Task: estimate the r²SCAN result for Zr6CrBi2 in P-62m.
Answer: Drude plasma frequency 2.44 eV, rms electron group velocity at EF 2.74 ×10⁵ m/s, bulk resistivity × electron mean free path 24.4 ×10⁻¹⁶ Ω m², minimum plasma energy ħω_p 1.70 eV, maximum plasma frequency 3.47 eV and resistivity–mean free path product along the best axis 12.4 ×10⁻¹⁶ Ω m²

Task: estimate the r²SCAN+rVV10 result for triclinic C₃₀H₂₀Co₂N₆O₈ in P-1, #2.
Answer: mean atoms-in-molecules (AIM) charge on Co 1.44 e, mean atoms-in-molecules (AIM) charge on C 0.44 e, mean atoms-in-molecules (AIM) charge on O -1.26 e, mean atoms-in-molecules (AIM) charge on N -1.30 e and mean atoms-in-molecules (AIM) charge on H 0.08 e

Task: estimate the r²SCAN result for orthorhombic AlFe₂ in Cmcm, #63.
Answer: saturation magnetisation μ_0M_s 1.56 T and spin polarization P at the Fermi energy -29 %

Q: What does r²SCAN give for MoPt14Cu in P4/mmm?
A: The volume-normalized absorption cross section of a small nanosphere in water (400–700 nm) is 10 μm²/μm³ and the volume-normalized absorption cross section of a small nanosphere in water (700–1350 nm) is 1.8 μm²/μm³.

Q: What does r²SCAN+rVV10 give for trigonal Ba₃SSe₂ in P-3m1, #164?
A: The energy above the convex hull is 4 meV/atom, the cohesive energy (E_coh) is 4.94 eV atom⁻¹ and the mass density is 4.77 g/cm^3.

Task: estimate the r²SCAN result for orthorhombic Ca₂InZn₂ in Immm, #71.
Answer: volume 24 Å³/atom

Task: estimate the r²SCAN+U+rVV10 shifted to the HSE06 gap result for monoclinic CdCl₅KMn in C2/c, #15.
Answer: E_onset (direct absorption, α = 1/μm) 4.80 eV, calculated blueshift of the absorption onset from the bandgap 0.22 eV, E_onset (direct absorption, α = 10/μm) 5.48 eV, α_direct at λ = 589 nm 0.00 per μm and ideal solar cell efficiency for a 0.5 μm thick absorber with direct absorption only 0.0 %

Q: What does r²SCAN give for Y5Ru2Rh in I4/mcm?
A: The mean atoms-in-molecules (AIM) charge on Y is 1.39 e, the mean atoms-in-molecules (AIM) charge on Ru is -2.11 e and the mean atoms-in-molecules (AIM) charge on Rh is -2.74 e.

Q: What does r²SCAN+rVV10 shifted to the HSE06 gap give for triclinic C₁₄H₁₃O₅P in P-1, #2?
A: The E_onset (direct absorption, α = 1/μm) is 3.74 eV, the calculated blueshift of the absorption onset from the bandgap is 0.02 eV, the E_onset (direct absorption, α = 10/μm) is 4.33 eV, the α_direct at λ = 589 nm is 0.00 per μm and the ideal solar cell efficiency for a 0.5 μm thick absorber with direct absorption only is 0.4 %.

Q: What does GW (G₀W₀@r²SCAN) give for inverse spinel Co₂O₄Ti in Imma, #74?
A: The calculated band-gap energy is 1.5 eV.

Q: What does r²SCAN+rVV10 give for orthorhombic AsBi₃ in Pmm2, #25?
A: The volume-normalized absorption cross section of a small nanosphere in water (400–700 nm) is 8.0 μm²/μm³ and the volume-normalized absorption cross section of a small nanosphere in water (700–1350 nm) is 2.0 μm²/μm³.

Task: estimate the r²SCAN+rVV10 result for tetragonal GaLa₅Te₄ in I4/m, #87.
Answer: calculated band-gap energy 0.0 eV

Task: estimate the r²SCAN result for hexagonal AlPt₂Y in P6₃/mmc, #194.
Answer: Fermi-level DOS including spin-orbit effects 0.49 per eV per atom and binding energy per atom relative to free atoms (SOC included) 5.73 eV atom⁻¹

Q: What does r²SCAN give for YbPd5Ga2 in I4/mmm?
A: The product of resistivity and electron mean free path along the least favourable axis is 17.4 ×10⁻¹⁶ Ω m².

Task: estimate the r²SCAN result for TiTaMnCo in F-43m.
Answer: CIELAB lightness L* 79, CIE 1976 a* coordinate 0.00, b* value -2 and CIELAB chroma 2

Q: What does r²SCAN give for W3BC in Cmcm?
A: The imaginary part of the interband dielectric function at 0.5 eV is 74, the imaginary part of the interband dielectric function at 0.75 eV is 59, the imaginary part of the interband dielectric function at 1 eV is 46, the imaginary part of the interband dielectric function at 1.25 eV is 41, the imaginary part of the interband dielectric function at 1.5 eV is 37 and the imaginary part of the interband dielectric function at 2 eV is 24.